{"compound": "Ta6W5Nb", "space_group": "Immm", "system": "-1% biaxial strain in the (001) plane", "method": "DFT-HSE06", "calculated VBM–CBM gap [eV]": 0.0}
{"compound": "Na2La2SbCl5", "space_group": "I4/mmm", "system": "at 1 GPa", "method": "revPBE0", "calculated lowest direct band-gap energy E_dir [eV]": 1.033}
{"compound": "Mo2As3", "space_group": "C2/m", "method": "DFT (LDA)", "density of states within about 0.2 eV of the Fermi energy [states/eV per atom]": 0.420}
{"compound": "Ni7Ag4", "space_group": "C2/m", "method": "DFT-r2SCAN", "atomic volume [Å³/atom]": 13}